{"compound": "hcp Pd", "space_group": "P6_3/mmc", "method": "PW91", "average DOS within approximately ±0.2 eV of the Fermi level [states/eV per atom]": 2.284, "⟨vF⟩ [10⁵ m/s]": 2.540}
{"compound": "AlGa2InS6", "space_group": "R3", "method": "MACE-MPA-0 (machine-learned potential)", "lowest zone-center optical phonon frequency (negative if imaginary) [1/cm]": 62.60}
{"compound": "Cs4ZrSnI12", "space_group": "R-3m", "system": "+2.25% biaxial strain in the (11-20) plane", "method": "HSE06@PBE", "theoretical direct gap Eg,dir [eV]": 1.349}
{"compound": "Al2CoIr", "space_group": "P4/mmm", "system": "under uniaxial strain of +1.6% in the [100] direction", "method": "CHGNet 0.3.0 (machine-learned potential)", "V/N [A^3/atom]": 13}